Computed values

Crystal & Space group & System & Theory & Remark & Isotropic hyperfine coupling constant of ⁶⁷Zn [MHz] & Axial component (A∥ − A$_{iso}$)/2 of the ⁶⁷Zn hyperfine tensor [MHz] \\
\hline
zinc oxide & - & (Vac$_\text{O}$ + Vac$_\text{O}$) complex, charge +1, spin 1/2, about C1 symmetry, nucleus: Zn with 3 O at 1.95 to 1.97 Å, 5.58 Å from the atom with the most spin & PBEsol on HSE06 geometries & this charge is never the stable one; the isotropic part lacks core polarization & 36.8 & 1.51 \\
IGZO & P2/m, monoclinic & F$_\text{i}$ center, Ga and Zn ordered in rows, charge +2, spin 3/2, about Cs symmetry, nucleus: Zn with 5 O at 1.95 to 2.24 Å, 4.98 Å from the atom with the most spin, mean of 2 alike & PBEsol on HSE06 geometries & the isotropic part lacks core polarization & -5.71 & 1.13 \\
silicon & - & (F$_\text{i}$ + Zn$_\text{Si}$) complex, charge 0, spin 1/2, about Cs symmetry, nucleus: Zn with 1 F at 2.07 Å and 3 Si at 2.32 to 2.51 Å, part of the defect, 2.51 Å from the atom with the most spin & PBEsol on HSE06 geometries & the isotropic part lacks core polarization & -6.83 & 8.23 \\
β-gallium oxide & - & Zn$_\text{Ga}$ center, charge 0, spin 1/2, on the Ga site with 4 O at a mean 1.84 Å, about Cs symmetry, nucleus: Zn with 4 O at 1.89 to 2.02 Å, part of the defect, 2.02 Å from the atom with the most spin & hybrid DFT (HSE06) & the isotropic part lacks core polarization & -18.4 & 3.00 \\
bixbyite In2O3 & Ia-3 & Zn on In's site next to interstitial H, charge +1, spin 1/2, on the In site with 6 O at a mean 2.19 Å, about C1 symmetry, nucleus: Zn with 4 O at 1.97 to 2.12 Å, part of the defect, 2.61 Å from the atom with the most spin & PBEsol on HSE06 geometries & the isotropic part lacks core polarization & -14.7 & 3.04 \\